Computed values

Q: What does r2SCAN+rVV10 give for TlAgTeO3 (Iba2)?
A: The calculated VBM–CBM gap is 2.56 eV.

Q: What does r²SCAN give for TaNbIr2Ge2 (Pm)?
A: The shear modulus is 84.7 GPa, the Young's modulus is 224 GPa, the Poisson's ratio is 0.32, the calculated density is 12.4 g/cm³, the K is 211 GPa and the A_U is 0.31.

Task: estimate the r²SCAN result for La2PtO4 (Cmce).
Answer: stiffness coefficient c44 80.9 GPa, stiffness coefficient c55 9.4 GPa and stiffness coefficient c66 4.1 GPa

Task: estimate the r²SCAN result for orthorhombic Al2Ag3Y (Cmcm, No. 63).
Answer: interband ε_2 at 0.5 eV 71, interband ε_2 at 0.75 eV 48, interband ε_2 at 1 eV 36, interband ε_2 at 1.25 eV 27, interband ε_2 at 1.5 eV 25 and interband ε_2 at 2 eV 17